First-principles data

Q: What does DFT-PBEsol give for a neutral fluorine interstitial in ZrHfGe2O8 in No. 5 (cell size N_atoms = 24) (remark: doubtful: it relaxed to a cell whose proportions differ from the given one's by over 8%)?
A: The cell spin magnetic moment is 1 μ_B and the largest atomic spin magnetic moment is 0.224 μ_B.

Task: estimate the PBEsol+D3(BJ) result for neutral lithium on the iodine site in hexagonal LiIO3 (cell size N_atoms = 30).
Answer: cell spin magnetic moment 2 μ_B and largest atomic spin magnetic moment 0.193 μ_B

Q: What does DFT-PBE give for the (001) surface of diamond-cubic Ge in Fd-3m (8.5 Å film, hydrogen-capped)?
A: The ionization potential is 4.8 eV.

Q: What does SCAN give for Mn substituting for Ti (next to 2 C and 4 N) in Ti5CN4 in I4/m (20% Mn)?
A: The average DOS within approximately ±0.4 eV of the Fermi level is 0.375 states/eV per atom, the spin polarisation of the electronic states near the Fermi level is 6.29 %, the cell spin magnetic moment is 3.703 μ_B and the largest atomic spin magnetic moment is 3.638 μ_B.